Simulation summary

We ran HSE on interstitial Au in tetragonal HfSiO4 in I4_1/amd (ground-state configuration along the migration path) (remark: not checked against measurements) and found that its lowest eigenvalue of the elastic dipole tensor in charge state +1, with the Fermi level at the VBM (positive for lattice expansion) is 13.1 eV, its intermediate principal value of the elastic dipole tensor (positive = expansive) for charge state +1, Fermi level at the VBM is 20.6 eV and its maximum eigenvalue of the elastic dipole tensor Pij for q = +1 and EF = E_VBM (positive = expansive) is 25.5 eV.
When an Al monovacancy next to Zn substituting for Al in α-Al2O3 (global-minimum configuration found for each charge state) is calculated with DD-r2SCAN (remark: the supercell may bias an open shell's anisotropy; not checked against measurements), the lowest eigenvalue of the elastic dipole tensor in charge state -2, with the Fermi level at the VBM (positive for lattice expansion) is 6.6 eV, the intermediate principal value of the elastic dipole tensor (positive = expansive) for charge state -2, Fermi level at the VBM is 21.5 eV and the maximum eigenvalue of the elastic dipole tensor Pij for q = -2 and EF = E_VBM (positive = expansive) is 24.3 eV.
When interstitial C in cubic BAs in F-43m (in the lowest form on its migration path) is calculated with HSE (remark: not checked against measurements), the P_min (q = 0), lowest principal value of the elastic dipole tensor Pij (P > 0 for expansion) is -2.5 eV, the intermediate principal elastic dipole component, charge 0 (sign convention: positive = expansive) is 9.3 eV and the largest principal value of the elastic dipole tensor in charge state 0 (positive for lattice expansion) is 26.9 eV.
We ran r²SCAN on an O self-interstitial next to In substituting for Ga in beta-Ga2O3 in C2/m (global-minimum configuration found for each charge state) (remark: not checked against measurements) and found that its lowest eigenvalue of the elastic dipole tensor in charge state -2, with the Fermi level at the VBM (positive for lattice expansion) is 6.7 eV, its intermediate principal value of the elastic dipole tensor (positive = expansive) for charge state -2, Fermi level at the VBM is 23.2 eV and its maximum eigenvalue of the elastic dipole tensor Pij for q = -2 and EF = E_VBM (positive = expansive) is 26.7 eV.
When substitutional Ag in diamond-cubic Ge (global-minimum configuration found for each charge state) is calculated with DD-r2SCAN (remark: the spin is unsure), the lowest eigenvalue of the elastic dipole tensor in charge state -1, with the Fermi level at the VBM (positive for lattice expansion) is -5.1 eV, the intermediate principal value of the elastic dipole tensor (positive = expansive) for charge state -1, Fermi level at the VBM is 6.3 eV and the maximum eigenvalue of the elastic dipole tensor Pij for q = -1 and EF = E_VBM (positive = expansive) is 6.3 eV.
We ran r²SCAN on S substituting for N next to Ca substituting for Al in w-AlN (global-minimum configuration found for each charge state) (remark: the pair may not be bound; not checked against measurements) and found that its lowest eigenvalue of the elastic dipole tensor in charge state +2, with the Fermi level at the VBM (positive for lattice expansion) is 27.5 eV, its intermediate principal value of the elastic dipole tensor (positive = expansive) for charge state +2, Fermi level at the VBM is 27.5 eV and its maximum eigenvalue of the elastic dipole tensor Pij for q = +2 and EF = E_VBM (positive = expansive) is 39.4 eV.
When La substituting for Hf next to F substituting for O in HfZrO4 in Pc (chemically ordered alloy, most stable configuration at every charge state) is calculated with DD-r2SCAN (remark: not checked against measurements), the P_min (q = 0), lowest principal value of the elastic dipole tensor Pij (P > 0 for expansion) is 16.3 eV, the intermediate principal elastic dipole component, charge 0 (sign convention: positive = expansive) is 20.2 eV and the largest principal value of the elastic dipole tensor in charge state 0 (positive for lattice expansion) is 22.1 eV.
When Sr substituting for Hf next to N substituting for O in polar orthorhombic HfO2 in Pca2_1 (global-minimum configuration found for each charge state) is calculated with HSE (remark: the supercell may bias an open shell's anisotropy; not checked against measurements), the P_min (q = 0), lowest principal value of the elastic dipole tensor Pij (P > 0 for expansion) is 18.1 eV, the intermediate principal elastic dipole component, charge 0 (sign convention: positive = expansive) is 21.4 eV and the largest principal value of the elastic dipole tensor in charge state 0 (positive for lattice expansion) is 28.0 eV.
When interstitial He in CuAu-I ordered InGaAs2 in P-4m2 (an ordered alloy, in the lowest form on its migration path) is calculated with r²SCAN (remark: a rival form or path lies close; not checked against measurements), the P_min (q = 0), lowest principal value of the elastic dipole tensor Pij (P > 0 for expansion) is 1.4 eV, the intermediate principal elastic dipole component, charge 0 (sign convention: positive = expansive) is 1.7 eV and the largest principal value of the elastic dipole tensor in charge state 0 (positive for lattice expansion) is 2.0 eV.
We ran DD-r2SCAN on interstitial Li next to As substituting for N in alpha-GaN (global-minimum configuration found for each charge state) (remark: not checked against measurements) and found that its lowest eigenvalue of the elastic dipole tensor in charge state +1, with the Fermi level at the VBM (positive for lattice expansion) is 26.8 eV, its intermediate principal value of the elastic dipole tensor (positive = expansive) for charge state +1, Fermi level at the VBM is 28.3 eV and its maximum eigenvalue of the elastic dipole tensor Pij for q = +1 and EF = E_VBM (positive = expansive) is 29.3 eV.
We ran DD-r2SCAN on Li substituting for Mg next to Al substituting for Mg in cubic MgO in Fm-3m (global-minimum configuration found for each charge state) (remark: the supercell may bias an open shell's anisotropy; not checked against measurements) and found that its lowest eigenvalue of the elastic dipole tensor in charge state +1, with the Fermi level at the VBM (positive for lattice expansion) is -4.1 eV, its intermediate principal value of the elastic dipole tensor (positive = expansive) for charge state +1, Fermi level at the VBM is -3.6 eV and its maximum eigenvalue of the elastic dipole tensor Pij for q = +1 and EF = E_VBM (positive = expansive) is -2.3 eV.
We ran r²SCAN on N on As's site next to a vacancy of Ga in zinc-blende GaAs in F-43m (in its lowest form at each charge) and found that its lowest eigenvalue of the elastic dipole tensor in charge state -2, with the Fermi level at the VBM (positive for lattice expansion) is -21.0 eV, its intermediate principal value of the elastic dipole tensor (positive = expansive) for charge state -2, Fermi level at the VBM is -15.5 eV and its maximum eigenvalue of the elastic dipole tensor Pij for q = -2 and EF = E_VBM (positive = expansive) is -6.8 eV.
We ran HSE on a Ga monovacancy next to Cd substituting for Ga in zinc blende GaP in F-43m (global-minimum configuration found for each charge state) (remark: the pair may not be bound; not checked against measurements) and found that its lowest eigenvalue of the elastic dipole tensor in charge state -3, with the Fermi level at the VBM (positive for lattice expansion) is -9.0 eV, its intermediate principal value of the elastic dipole tensor (positive = expansive) for charge state -3, Fermi level at the VBM is 1.1 eV and its maximum eigenvalue of the elastic dipole tensor Pij for q = -3 and EF = E_VBM (positive = expansive) is 1.4 eV.
When a Sb monovacancy next to a Ga antisite on the Sb site in zinc blende GaSb (global-minimum configuration found for each charge state) is calculated with HSE (remark: not checked against measurements), the P_min (q = 0), lowest principal value of the elastic dipole tensor Pij (P > 0 for expansion) is -16.2 eV, the intermediate principal elastic dipole component, charge 0 (sign convention: positive = expansive) is -4.3 eV and the largest principal value of the elastic dipole tensor in charge state 0 (positive for lattice expansion) is -0.9 eV.
When Cl substituting for C next to Be substituting for Si in 4H-SiC (global-minimum configuration found for each charge state) is calculated with DD-r2SCAN (remark: not checked against measurements), the P_min (q = 0), lowest principal value of the elastic dipole tensor Pij (P > 0 for expansion) is 11.0 eV, the intermediate principal elastic dipole component, charge 0 (sign convention: positive = expansive) is 11.3 eV and the largest principal value of the elastic dipole tensor in charge state 0 (positive for lattice expansion) is 13.9 eV.
We ran DD-r2SCAN on Y substituting for Zr next to Nb substituting for Zr in monoclinic ZrO2 (global-minimum configuration found for each charge state) (remark: the supercell may bias an open shell's anisotropy; not checked against measurements) and found that its lowest eigenvalue of the elastic dipole tensor in charge state +1, with the Fermi level at the VBM (positive for lattice expansion) is 1.1 eV, its intermediate principal value of the elastic dipole tensor (positive = expansive) for charge state +1, Fermi level at the VBM is 3.4 eV and its maximum eigenvalue of the elastic dipole tensor Pij for q = +1 and EF = E_VBM (positive = expansive) is 5.0 eV.
We ran r²SCAN on Zn substituting for In next to F substituting for O in bixbyite In2O3 in Ia-3 (global-minimum configuration found for each charge state) (remark: not checked against measurements) and found that its P_min (q = 0), lowest principal value of the elastic dipole tensor Pij (P > 0 for expansion) is -4.7 eV, its intermediate principal elastic dipole component, charge 0 (sign convention: positive = expansive) is -2.2 eV and its largest principal value of the elastic dipole tensor in charge state 0 (positive for lattice expansion) is -1.9 eV.
When a Zn monovacancy next to Ag substituting for Zn in zinc blende ZnS in F-43m (global-minimum configuration found for each charge state) is calculated with HSEsol (remark: the pair may not be bound; not checked against measurements), the lowest eigenvalue of the elastic dipole tensor in charge state -3, with the Fermi level at the VBM (positive for lattice expansion) is -1.2 eV, the intermediate principal value of the elastic dipole tensor (positive = expansive) for charge state -3, Fermi level at the VBM is -0.9 eV and the maximum eigenvalue of the elastic dipole tensor Pij for q = -3 and EF = E_VBM (positive = expansive) is -0.4 eV.
We ran DD-r2SCAN on an O monovacancy next to Zr substituting for Y in cubic Y2O3 (global-minimum configuration found for each charge state) (remark: the supercell may bias an open shell's anisotropy; not checked against measurements) and found that its P_min (q = 0), lowest principal value of the elastic dipole tensor Pij (P > 0 for expansion) is -4.9 eV, its intermediate principal elastic dipole component, charge 0 (sign convention: positive = expansive) is -2.6 eV and its largest principal value of the elastic dipole tensor in charge state 0 (positive for lattice expansion) is -1.0 eV.
When an O self-interstitial next to S substituting for O in α-quartz SiO2 in P3_221 (global-minimum configuration found for each charge state) is calculated with r²SCAN (remark: the supercell may bias an open shell's anisotropy; not checked against measurements), the lowest eigenvalue of the elastic dipole tensor in charge state +1, with the Fermi level at the VBM (positive for lattice expansion) is 2.5 eV, the intermediate principal value of the elastic dipole tensor (positive = expansive) for charge state +1, Fermi level at the VBM is 7.4 eV and the maximum eigenvalue of the elastic dipole tensor Pij for q = +1 and EF = E_VBM (positive = expansive) is 14.0 eV.
When a Ta monovacancy next to Pt substituting for Ta in θ-TaN in P-6m2 (ground-state configuration along the migration path) is calculated with r²SCAN (remark: not checked against measurements), the algebraically smallest eigenvalue of Pij, the elastic dipole tensor (positive if the crystal expands) is -12.6 eV, the middle principal value of the elastic dipole tensor Pij (positive = expands the crystal) is 2.4 eV and the largest eigenvalue of the defect force-dipole tensor (positive when the defect expands the lattice) is 2.4 eV.
When Sb on Al's site in rhombohedral LaAlO3 in R-3c (in its lowest form at each charge) is calculated with r²SCAN (remark: rough, as the host's stress is far from linear; not checked against measurements), the lowest eigenvalue of the elastic dipole tensor in charge state +2, with the Fermi level at the VBM (positive for lattice expansion) is 14.1 eV, the intermediate principal value of the elastic dipole tensor (positive = expansive) for charge state +2, Fermi level at the VBM is 15.2 eV and the maximum eigenvalue of the elastic dipole tensor Pij for q = +2 and EF = E_VBM (positive = expansive) is 15.2 eV.
We ran HSE on Si substituting for Ge next to Al substituting for Ge in argutite (GeO2) (global-minimum configuration found for each charge state) (remark: the supercell may bias an open shell's anisotropy; not checked against measurements) and found that its P_min (q = 0), lowest principal value of the elastic dipole tensor Pij (P > 0 for expansion) is -9.8 eV, its intermediate principal elastic dipole component, charge 0 (sign convention: positive = expansive) is -6.7 eV and its largest principal value of the elastic dipole tensor in charge state 0 (positive for lattice expansion) is -4.0 eV.
We ran HSE on substitutional N next to substitutional Au in Si-I (global-minimum configuration found for each charge state) and found that its lowest eigenvalue of the elastic dipole tensor in charge state +1, with the Fermi level at the VBM (positive for lattice expansion) is -21.7 eV, its intermediate principal value of the elastic dipole tensor (positive = expansive) for charge state +1, Fermi level at the VBM is -13.6 eV and its maximum eigenvalue of the elastic dipole tensor Pij for q = +1 and EF = E_VBM (positive = expansive) is 1.4 eV.